Simulation summary

Formula	Case	Method	Remark	Result
Si(110), with one H on each top Si atom	etch step (*Si)(*SiH)2SiH + HF(g) + HF(g) → (*Si)(*SiH)2SiF + HF(g) + H2(g) (HF replacing H, with a second HF as the proton's relay), 1.25 nm² cell	r2SCAN+rVV10	-	Si-F distance at the transition state (a bond that the reaction forms) 1.99 Å; F-H distance at the transition state (a bond that the reaction forms) 1.11 Å; H-H distance at the transition state (a bond that the reaction forms) 0.92 Å; F-H distance at the transition state (a bond that the reaction breaks, shorter of two) 1.18 Å; F-H distance at the transition state (a bond that the reaction breaks, longer of two) 1.26 Å; scissile Si–H bond length in the transition structure 1.70 angstrom
α-cristobalite SiO<sub>2</sub>(101) surface with a coverage of 4.9 F/nm²	etch step (*O)SiF3 + CHF3(g) → *OCHF2 + SiF4(g) (CHF3 breaking the last Si-O back bond; once the site has reacted with 2 HF), 1.63 nm² cell	r2SCAN+rVV10	-	Si-F distance at the transition state (a bond that the reaction forms) 1.61 Å; O-C distance at the transition state (a bond that the reaction forms) 2.53 Å; scissile F–C bond length in the transition structure 2.55 angstrom; scissile Si–O bond length in the transition structure 1.85 angstrom
β-Si<sub>3</sub>N<sub>4</sub>(0001) with surface group densities of 6.0 nm⁻² for OH and 6.0 nm⁻² for NH	etch step (*N)2(*NH)SiF + HF(g) → (*N)2SiF2···*NH2 (HF adding across the Si-N back bond (to *NH)), 1.50 nm² cell	r2SCAN+rVV10	the surface is metastable, as it has a lower form	Si-F distance at the transition state (a bond that the reaction forms) 2.25 Å; N-H distance at the transition state (a bond that the reaction forms) 1.03 Å; scissile F–H bond length in the transition structure 1.68 angstrom; TS imaginary frequency (lower bound) 262 cm^-1